Computed values

[DFT (r2SCAN)] BaOs2B2 [I4/mmm], face: (0 0 1): share of the equilibrium shape on {001} = 42 %
[DFT (r2SCAN)] tetragonal As2Na2OTi2 [No. 139], face: (0 0 1): share of the equilibrium shape on {001} = 60 %
[DFT (r2SCAN)] tetragonal DyFS [No. 129], face: (0 0 1): share of the equilibrium shape on {001} = 37 %
[DFT (r2SCAN)] Ru4Rh5 [I4/mmm]: share of the equilibrium shape on {001} = 3 %